Ba3Ga2N4 (Pnna)
functional: r2SCAN
hole effective mass along the c axis: 1.9 m_0
hole eff. mass (a direction): 2.9 m_0
effective hole mass parallel to b: 5.3 m_0

NaAuO (I4/mmm)
functional: r2SCAN
valence-band hole effective mass within the ab plane: 2.2 m_0
hole effective mass along the c axis: 1.6 m_0

TlMoCl$_5$ (P-1)
functional: r2SCAN+U+rVV10
hole effective mass at 2° from the b axis: 0.77 m_0
hole effective mass m$_h$* at 26° from [100]: 4.1 m_0
hole mass along an axis tilted 4° from [10−1]: 9.1 m_0

Na$_2$CdNiF$_6$ (P2$_1$/c)
functional: r2SCAN+U
effective hole mass parallel to b: 1.2 m_0
hole eff. mass (a direction): 1.5 m_0
hole effective mass perpendicular to the ab plane: 45 m_0

Cd2TeO5 (C2/c)
functional: r2SCAN
effective hole mass parallel to b: 1.5 m_0
hole mass along an axis tilted 10° from [101]: 2.9 m_0
hole mass along an axis tilted 13° from [10−1]: 7.7 m_0

C$_{13}$H$_{19}$NO$_7$ (P2$_1$)
functional: r2SCAN+rVV10
effective hole mass parallel to b: 2.7 m_0
hole eff. mass (a direction): 35 m_0

LiEuP4O12 (C2/c)
functional: r2SCAN
hole band mass in a direction inclined at 4° to [001]: 21 m_0
effective hole mass parallel to b: 43 m_0

C$_6$H$_{10}$Cl$_2$N$_2$ (P-1)
functional: r2SCAN+rVV10
hole mass along an axis tilted 11° from [111]: 9.2 m_0
hole effective mass m$_h$* at 19° from the (001) normal: 19 m_0
hole mass along an axis tilted 7° from [1−10]: 29 m_0